formula & symmetry & case & functional & remark & result \\
\hline
Sc5Sb3S & P-31m & Cl substituting for S, 1 in 6 & optB88-vdW & - & density of states N(E) averaged over approximately E_F ± 0.4 eV 0.743 states/eV per atom \\
Pt5W & No. 155 & - & PET-MAD-S 1.6 (machine-learned potential) & - & bulk modulus B 266 GPa \\
AlGaS3 & No. 155 & v_S⁰ (site 1 of 2), 70-atom simulation cell, with respect to the elemental phases & LDA & doubtful: it includes the strain energy of another functional's geometry & energy of formation 2.75 eV \\
La3Bi2S & P-3m1 & P substituting for S, 1 in 4 & PET-OMat-S (machine-learned potential) & - & energy of substitution 0.90 eV \\